Simulation summary

Q: What does rev-vdW-DF2 give for the band of the N-H stretch of weakly hydrogen-bonded NH bonded to Hf and Si (one mode per cell) at the reacting site before the step N-Hf(NH2)(NMe2)2* + NH3 → N-Hf(NH2)2(NMe2)* + HNMe2 (earlier: Hf(NMe2)4 binds at N-H and loses NMe2 as HNMe2, then NH3 replaces the grafted group's NMe2 with NH2, releasing HNMe2) on β-Si3N4(0001) with 6.0 NH2 and 6.0 NH per nm² (1.5 nm² cell)?
A: The mean length of the bonds involved in the stretch is 1.023 angstrom.

Q: What does r2SCAN+rVV10 give for O3 adsorbate on hydroxylated α-phase Al2O3(0001) with surface densities of 5.1 nm⁻² terminal OH and 5.1 nm⁻² bridging OH (coverage 0.73 per nm², intact) (remark: a bond of the surface opens)?
A: The net Bader charge of the adsorbate is -0.30 e and the adsorption-induced change in vacuum level, ΔE_vac is -0.63 eV.

Task: estimate the HSE06 ΔSCF on r2SCAN+rVV10 geometries result for a C atom (in C7H17HfN2O2; bonded to 3 H and C; one of 2 alike) of the adsorbed product of the step O-Hf(NEtMe)3* + HCOOH → O-Hf(NEtMe)2(O2CH)* + HNEtMe (earlier: Hf(NEtMe)4 binds at O-H and loses NEtMe as HNEtMe) on silanol-terminated SiO2 (α-cristobalite, (101) face) with 4.9 single ≡Si–OH sites per nm² (coverage 0.61 per nm²) (remark: not checked against measurements; the product may have lower forms).
Answer: C 1s BE shift referenced to C attached to 3 H and one C in TEMAHf vapor -0.28 eV

Task: estimate the DFT (r2SCAN) result for a free-standing (10-10) nanofilm (thickness 0.43 nm) of Al3Cu2 (space group P-3m1, #164) (4 atomic layers, both faces Al-terminated, 300 K, current along [0001]) (remark: not checked against measurements).
Answer: Sharvin conductance per unit width 4.27 G₀/nm, ballistic conductance per unit area 0.777 ×10¹⁵ S/m², ratio of ballistic conductance per cross-sectional area to that of the bulk 1.46 and conductivity relative to bulk at the same constant relaxation time 1.45

Task: estimate the hybrid DFT (HSE06) result for a Ga vacancy near the SiO2/Al0.25Ga0.75N interface, polar faces (5.8 Å into the Al0.25Ga0.75N from interface 1, the metal face, (0001), of Al0.25Ga0.75N against SiO2, at a site bonded to 4 N) (remark: one site in one model; this method missed its lab check).
Answer: a_iso (14N, atom with the most spin, q = -1) 18.2 MHz

Task: estimate the DD-PBE0 on HSE06 geometries result for the La_Zr defect in zircon (ZrSiO4) (charge 0, spin 1/2, about C1 symmetry, nucleus: Zr with 8 O at 2.05 to 2.31 Å, 2.11 Å from the atom with the most spin) (remark: the defect's images may have set the spin's place).
Answer: ⁹¹Zr quadrupole coupling constant CQ -25.5 MHz and Voronoi atomic spin population ρ -0.014 electrons

Task: estimate the transition-state theory with Eckart tunneling on ωB97M-V//ωB97X-D3(BJ) result for the gas-phase protolysis MoH(CH3O)Cp2 + CH3OH → Mo(CH3O)2Cp2 + H2 (remark: this method missed its lab check on rates).
Answer: log10(k∞/cm³ molecule⁻¹ s⁻¹) at 100 °C -41.3, log10(k∞/cm³ molecule⁻¹ s⁻¹) at 200 °C -35.5, log10(k∞/cm³ molecule⁻¹ s⁻¹) at 300 °C -31.7 and log10(k∞/cm³ molecule⁻¹ s⁻¹) at 400 °C -29.0

Task: estimate the HSE06 on r2SCAN geometries result for an O vacancy (charge +1; the missing O was bonded to 2 Ga and 1 Zn; nearest metals Ga at 1.7 Å, Ga at 2.5 Å, Zn at 2.6 Å, Ga at 2.9 Å and Ga at 3.5 Å) in amorphous InGaZnO_x (In/Ga/Zn molar ratio 1/4/1) (remark: not checked against measurements; a learned potential made the glass; it may ionize in a larger cell; this form is never the stable one in HSE06).
Answer: overall ESR hyperfine broadening from In, Ga and H nuclei (standard deviation σ) 141.2 mT, second-moment width √M2 of the full In, Ga and H ESR hyperfine envelope omitting the nucleus with the largest share of M2 16.6 mT and participation ratio (PR) of the spin density as a fraction of a roughly 170-atom cell 0.022

Task: estimate the r2SCAN+rVV10 result for the reaction O-TiF3* + H2O → O-TiF2(OH)* + HF (co-reactant's ligand exchange; following O-H* + TiF4 → O-TiF3* + HF; the grafted Ti is bonded to one O and one OH of the surface) on hydroxylated anatase TiO2(001), with 4.7 terminal OH per nm² (1.28 nm² cell) (remark: this method missed its lab check on barriers).
Answer: activation energy from the adsorbed state 0.81 eV, ETS − E(separated reactants) 0.05 eV, reverse activation energy from the adsorbed products 0.03 eV and effective energy barrier including the desorption step (largest climb from any state to any later state) 1.23 eV

Q: What does ωB97M-V//r2SCAN+rVV10 give for the reaction SiCl3* → SiCl2* + Cl* (further dissociation; following Si2Cl6 → SiCl3* + SiCl3*; the grafted Si is bonded to one O of the surface; SiCl3 = trichlorosilyl) on bare (-111) surface of monoclinic HfO2 (1.31 nm² cell) (remark: not checked against measurements)?
A: The reaction energy (negative = exothermic) is -0.02 eV and the ΔE to the best-site product found is -0.36 eV.

Q: What does DD-r2SCAN give for the V_Ga-H_i associate in beta-Ga2O3 (space group C2/m, #12) (on the Ga site with 4 O neighbours at a mean 1.84 Å, net spin 2 μB at charge +2 and 1 μB at charge +1) (remark: the same atoms are lower as another defect; the carrier changes its orbital on the way; one vibration describes it poorly; the host also self-traps holes; from an extrapolated curve; such barriers missed their lab check, and real ones can be far lower)?
A: The classical hole-capture energy barrier from the crossing of the configuration-coordinate curves, initial charge +1 is 0.00 eV.

Q: What does r2SCAN+rVV10 give for an In atom (in C2H6In; bonded to 2 C, and to 2 N of the surface) of the adsorbed product of the step N-H* + InMe3 → N-InMe2* + CH4 on Si(100)-(2×1), with one NH2 and one H on each dimer, and every NH2 on the same side of the row (coverage 0.85 per nm²) (remark: the product may have lower forms)?
A: The minimum In–C bond length is 2.16 angstrom, the longest In–C bond length is 2.17 angstrom, the shortest In(adsorbate)–N(surface) bond length is 2.14 angstrom, the maximum In–N bond distance to the substrate is 2.44 angstrom and the Δz above the uppermost heavy atom of the adsorbate-free surface is 1.3 angstrom.

Task: estimate the optB88-vdW//rev-vdW-DF2 result for the reaction N2H4* → 2 NH2* on Ir(111) precovered with 1.9 acac per nm² (1.61 nm² cell, acac: acetylacetonate) (remark: the same calculation in rev-vdW-DF2 missed its lab check on clean surfaces' barriers).
Answer: activation barrier relative to the adsorbed reactant 0.18 eV and Ea,rev (from separately adsorbed products) 1.15 eV

Task: estimate the LAK on r2SCAN geometries result for an O atom (bonded to 1 In and 2 Ga at 1.84 to 2.16 Å) in amorphous indium gallium oxide with an atomic In:Ga ratio of 1:5 (defect-free, quenched sample 5) (remark: such values missed their lab check; a learned potential made the glass).
Answer: ¹⁷O quadrupolar coupling constant C_Q 5.95 MHz

Task: estimate the DFT-PBEsol result for the tetragonal polymorph of Hf0.75Zr0.25O2 (P42/nmc) with titanium replacing 6.25% of the host cations (stress-free, one quasi-random Hf23Zr7Ti2O64 cell) (remark: not checked against measurements; the tetragonal cell is distorted, and is tetragonal only on average; the cell is held, and may deform if free).
Answer: orientationally averaged ε∞ 5.33

Q: What does harmonic transition-state theory on optB88-vdW//rev-vdW-DF2 give for the elementary step HCOO* + * → CO2* + H* on Pt(111) (remark: the same calculation in rev-vdW-DF2 missed its lab check on barriers)?
A: The log10(kf/s⁻¹) at 200 °C is 2.8, the log10(kf/s⁻¹) at 300 °C is 4.6, the log10(kf/s⁻¹) at 400 °C is 5.9 and the log10 of the reverse rate coefficient in s⁻¹ per surface site at 300 °C, for unit coverages of the reacting species is -2.1.